First-principles data

* Heusler AlPd2Sc [Fm-3m], (110) surface, t_film = 6.7 Å: DFT (PBEsol) density of states within about 0.2 eV of the Fermi level 0.657 states/eV per atom
* Cs5H4Br [C2/m], neutral Cs vacancy (V_Cs) (next to 6 H), 30-atom supercell, referenced to the pure elements: HSE06 hybrid DFT (remark: doubtful: it includes the strain energy of another functional's geometry) formation energy 3.17 eV
* K2TeS3 [P21/c], Nb substituting for Te, 1 in 4: DFT (PBEsol) substitution energy -2.45 eV
* Pb2SeTe [C2/m]: PET-OMAD-S (machine-learned potential) formation energy -0.44 eV/atom
* AuBiOS [Cmme], neutral H interstitial, 32-atom cell: DFT (PBEsol) density of states within about 0.4 eV of the Fermi level 0.101 states/eV per atom
* GaTi4GeN2 [P-6m2]: HSE06 hybrid DFT density of states within about 0.2 eV of the Fermi level 0.357 states/eV per atom
* Ti3GeN2 [P63/mmc], S dopant on a N site (S_N), 1 of 16 replaced: HSE06 hybrid DFT substitution energy 2.68 eV
* Cu2Ti [Fd-3m]: HSE06 hybrid DFT density of states within about 0.4 eV of the Fermi level 0.430 states/eV per atom, spin polarisation near the Fermi level -2.46 %, largest spin moment on one atom 1.702 μB
* vanadium dioxide(R), P dopant on an O site (P_O), 1 of 16 replaced: r2SCAN meta-GGA (remark: doubtful) substitution energy 5.56 eV
* Ta2RuNiSi2 [R3m], neutral Si-on-Ni antisite, 24-atom cell: r2SCAN meta-GGA mean outward shift of the defect site's first shell of neighbours 0.069 Å, largest shift of a host atom 0.125 Å
* Ni4La3Si2 [C2/m], (110) surface, t_film = 14.9 Å: HSE06 hybrid DFT work function 3.37 eV
* PdLaSi [I41md]: vdW-DF2 (remark: doubtful: it includes the strain energy of another functional's geometry) formation energy -0.79 eV/atom
* Sr2Rh3PdGe4 [P-4m2], neutral Rh-on-Ge antisite (site 3 of 3), 30-atom cell, from the pure elements: BEEF-vdW (remark: doubtful: it includes the strain energy of another functional's geometry) formation energy 1.63 eV
* HgCd2SeTe2 [Cmc21], (010) surface, t_film = 11.7 Å: HSE06 hybrid DFT electron affinity 4.13 eV
* InZnSr6 [C2/m], Y dopant on a Sr site (Y_Sr) (12-fold site), 1 of 24 replaced: DFT (PBEsol) lattice constant a 7.985 Å, lattice constant b 7.989 Å, lattice constant c 10.84 Å, mean distance from the doped site to its 12 nearest neighbours 4.078 Å, change in volume per atom -1.830 %
* RbC [Pnma], (010) surface, t_film = 11.7 Å: DFT (PBEsol) surface energy 0.27 J/m2